DFT results

| Crystal | Symmetry | Case | Functional | Remark | Substitution energy E_sub [eV] |
|---|---|---|---|---|---|
| strontium oxychloride | P6_3mc | K_Sr (10-fold site), 1 of 16 replaced | r2SCAN meta-GGA | - | 4.19 |
| Ir3Ni5Si8 | Cm | Pt_Ir (6-fold site), 1 of 6 replaced | DFT (PBEsol) | - | 0.12 |
| scandium oxyfluoride | Pnma | N_O, 1 of 16 replaced | HSE06 hybrid DFT | - | 6.01 |
| tetragonal rutile tin dioxide | - | Si_O, 1 of 16 replaced | HSE06 hybrid DFT | - | 6.63 |
| BaHfO8V2 | P-3m1 | W_V, 1 of 6 replaced | MS0 | doubtful: it includes the strain energy of another functional's geometry | 2.51 |
| MgPbSe2 | C2/m | Br_Se (next to 3 Mg and 3 Pb), 1 of 16 replaced | LAK | doubtful: it includes the strain energy of another functional's geometry | 0.18 |
| Mg5O6Zn | P-3m1 | Hg_Zn, 1 of 4 replaced | r2SCAN meta-GGA | doubtful | 4.01 |
| Au3O4 | P21/c | Ag substituting for Au (site 2 of 2), 1 in 12 | MACE-MPA-0 (machine-learned potential) | - | -0.27 |
| Sn2SrTe3 | C2/m | Sb_Te (site 1 of 2), 1 of 15 replaced | DFT (PBEsol) | doubtful | 1.34 |
| In3O2Ti9 | P-3m1 | Zr_Ti (13-fold site), 1 of 18 replaced | vdW-DF-C09 | doubtful: it includes the strain energy of another functional's geometry | 0.07 |
| WPdNi6 | P4/mmm | In substituting for Pd, 1 in 4 | MACE-MPA-0 (machine-learned potential) | - | -0.49 |
| Al6Ga2N7P | P3m1 | Pb_Al (site 6 of 6), 1 of 18 replaced | DFT (PBEsol) | - | 4.86 |